MgSc₅Zn₄ (110) (P4/mmm), 9.3 Å thick film
functional: GGA-PBEsol
surface formation energy: 1.40 J/m²

HfTiSi (Pnma), (010) surface, 5.5 Å film
functional: MACE-MPA-0 (machine-learned potential)
surface formation energy: 2.10 J/m²

HfTiNbN₃ (11-20) (P3m1), 4.6 Å thick film
functional: HSEsol+SOC
remark: doubtful: it includes the strain energy of another functional's geometry
surface formation energy: 2.97 J/m²

Y₃RhIn₂Al₃ (10-10) (P-62m), 12.3 Å thick film
functional: r²SCAN+SOC
surface formation energy: 1.24 J/m²

FeNi₆ (100) (I4/mmm), 6.1 Å thick film
functional: r²SCAN
surface formation energy: 2.51 J/m²

La₃Ir₂PtSn₃ (10-10) (P-62m), 6.5 Å thick film
functional: PET-OMAD-S (machine-learned potential)
surface formation energy: 1.07 J/m²

HfFeGe (001) (I4/mmm), 19.7 Å thick film
functional: r²SCAN+rVV10
remark: doubtful: it includes the strain energy of another functional's geometry
surface formation energy: 1.99 J/m²

SrSnTeO6 (P312), (11-20) surface, 5.3 Å film
functional: SCAN+rVV10
remark: doubtful: it includes the strain energy of another functional's geometry
surface formation energy: 1.31 J/m²

CoPtNi₅ (11-20) (R3m), 3.8 Å thick film
functional: GGA-PBEsol
surface formation energy: 2.48 J/m²

La6AgGa (I4/mmm), (100) surface, 5.3 Å film
functional: HSEsol
remark: doubtful: it includes the strain energy of another functional's geometry
surface formation energy: 0.76 J/m²

Nb4B2SnGe (P-6m2), (11-20) surface, 8.2 Å film
functional: PET-OMat-S (machine-learned potential)
surface formation energy: 2.27 J/m²

Au₄Sn₂Bi₃ (010) (C2/m), 4.2 Å thick film
functional: HSE06
remark: doubtful: it includes the strain energy of another functional's geometry
surface formation energy: 0.33 J/m²

Co₃Pt (100) (I4/mmm), 3.6 Å thick film
functional: r²SCAN+SOC
remark: doubtful: it includes the strain energy of another functional's geometry
surface formation energy: 2.21 J/m²

La₃Bi₂Se (10-10) (P-3m1), 15.7 Å thick film
functional: HSE03
remark: doubtful: it includes the strain energy of another functional's geometry
surface formation energy: 1.22 J/m²

Ta₅W₄ (110) (I4/mmm), 13.7 Å thick film
functional: EAM (force field)
surface formation energy: 2.15 J/m²

Ti₅WCo₄ (110) (P4/mmm), 8.5 Å thick film
functional: r²SCAN+rVV10
surface formation energy: 2.43 J/m²

Au₇Zn₂Ga₂ (010) (Imm2), 12.4 Å thick film
functional: MACE-MPA-0 (machine-learned potential)
surface formation energy: 0.48 J/m²

BaCuBSe₃ (001) (C2/m), 21.2 Å thick film
functional: SCAN+rVV10
remark: doubtful: it includes the strain energy of another functional's geometry
surface formation energy: 0.25 J/m²

V5Cr (Cmmm), (100) surface, 6.2 Å film
functional: GGA-PBEsol
surface formation energy: 2.89 J/m²

Hf2TiGa2 (P4/mbm), (100) surface, 10.4 Å film
functional: GGA-PBEsol
surface formation energy: 2.38 J/m²

Ti₃Cr₂N₅ (001) (Immm), 7.3 Å thick film
functional: r²SCAN
surface formation energy: 2.86 J/m²

SrZnOTe (11-20) (P6₃mc), 10.4 Å thick film
functional: r²SCAN+D4
surface formation energy: 0.57 J/m²

IrRh4 (I4/m), (110) surface, 4.2 Å film
functional: LDA
remark: doubtful: it includes the strain energy of another functional's geometry
surface formation energy: 3.50 J/m²

HfTi4C2N3 (C2/m), (001) surface, 14.5 Å film
functional: HSE06
remark: doubtful: it includes the strain energy of another functional's geometry
surface formation energy: 2.49 J/m²